| Formula | Symmetry | Case | Method | Remark | Result |
|---|---|---|---|---|---|
| m-HfO<sub>2</sub>(001) on a-SiO<sub>2</sub> | - | Hf atom (bonded to 5 O at 1.98 to 2.26 Å and 1 Hf at 3.23 Å; 1.8 Å from the defect's centre; 1.6 Å into the monoclinic HfO2 from the interface) at an O vacancy (charge 0; 0.8 Å into the monoclinic HfO2 from the interface) in a stack | r2SCAN ΔSCF on HSE06 geometries | atoms' shifts narrowly missed their lab check; one small model of the interface; the frozen core made Hf's shifts 21% too large in test molecules | Hf 4f XPS chemical shift from the mean line inside the monoclinic HfO<sub>2</sub> layer of the defect-free stack -0.44 eV |
| monoclinic HfO2 | P21/c | Ba on Hf's site next to a vacancy of O, charge -2, on the O site with 3 Hf at 2.04 to 2.14 Å, atom: Hf with 6 O at 2.10 to 2.32 Å, 2.0 Å from the defect | HSE06 ΔSCF on r2SCAN geometries | such values missed their lab check, which had only other elements; the frozen core may make Hf's shifts 10 to 20% too large | E<sub>B</sub>(Hf 4f) − E<sub>B</sub>(Hf 4f, perfect crystal) -1.24 eV |
| monoclinic HfO<sub>2</sub>(010) sandwiched between Pt(111) electrodes | - | Hf atom (bonded to 6 O at 1.98 to 2.69 Å and 1 F at 2.13 Å; bonded to the added F; 3.0 Å into the monoclinic HfO2(010) from the electrode's outer plane) at interstitial F (1.9 Å into the monoclinic HfO2(010) from the electrode's outer plane) in a stack | r2SCAN ΔSCF | atoms' shifts narrowly missed their lab check; one small model of the interface; the frozen core made Hf's shifts 21% too large in test molecules | defect-induced shift in the Hf 4f binding energy of the same atom 0.12 eV |
| HfO2/SiO2 on Si(110) | - | Hf atom (bonded to 5 O at 2.00 to 2.18 Å and 1 H at 2.04 Å; bonded to the added H; 4.0 Å into the amorphous HfO2 from the SiO2/HfO2 interface nearest the channel's lower face) at interstitial H (charge -1; 3.7 Å into the amorphous HfO2 from the SiO2/HfO2 interface nearest the channel's lower face) in a stack | HSE06 ΔSCF | atoms' shifts narrowly missed their lab check; one small model of the interface; includes a wider rearrangement of the stack; without the defect, a final state kept from drawing electrons into an empty level; a final state kept from drawing electrons into an empty level; the frozen core made Hf's shifts 21% too large in test molecules | defect-induced shift in the Hf 4f binding energy of the same atom 0.10 eV |
| amorphous Hf0.5Zr0.5O2 on amorphous SiO2 | - | Hf atom (bonded to 1 H at 1.80 Å and 5 O at 2.04 to 2.27 Å; bonded to the added H; 1.0 Å into the amorphous Hf0.5Zr0.5O2 from the interface) at interstitial H (charge -1; 0.5 Å into the amorphous SiO2 from the interface) in a stack | HSE06 ΔSCF | atoms' shifts narrowly missed their lab check; one small model of the interface; includes a wider rearrangement of the stack; the frozen core made Hf's shifts 21% too large in test molecules | hafnium 4f binding energy minus its average over the interior of the amorphous Hf<sub>0.5</sub>Zr<sub>0.5</sub>O<sub>2</sub> lacking the defect -0.29 eV |
| AlN (aluminium nitride) | - | Hf atom occupying an Al lattice site next to a Zn atom occupying an Al lattice site, charge 0, atom: Hf with 4 N at 2.00 to 2.04 Å, part of the defect | PBEsol ΔSCF on r2SCAN geometries | such values missed their lab check, which had only other elements; the frozen core may make Hf's shifts 10 to 20% too large | Hf 4f core-level binding energy shift relative to substitutional Hf on the Al site in charge state +1 -0.66 eV |